Calculated properties

| compound | system | theory | remark | isotropic hyperfine parameter a for In-115 [MHz] | smallest-magnitude principal value of the ¹¹⁵In hyperfine tensor [MHz] | ¹¹⁵In A-tensor principal value (middle by absolute value) [MHz] | principal ¹¹⁵In hyperfine coupling constant of greatest magnitude [MHz] |
|---|---|---|---|---|---|---|---|
| reduced-density amorphous InGaZnO4 (ρ = 5.24 g cm⁻³) | In atom (neighbours O at 2.06, 2.16, 2.18, 2.19, 2.24 and 2.28 Å; nearest metal Zn at 3.01 Å; 4.04 Å from the defect) at an O vacancy (charge +1; the missing O was bonded to 1 Ga and 2 Zn; nearest metals Ga at 1.5 Å, Zn at 1.8 Å, Zn at 2.1 Å, Zn at 3.4 Å and Ga at 3.6 Å) | LAK on r2SCAN geometries | not checked against measurements; a learned potential made the glass; the isotropic part lacks core polarization; this form is never the stable one in HSE06 | 70.2 | 66.4 | 66.9 | 77.1 |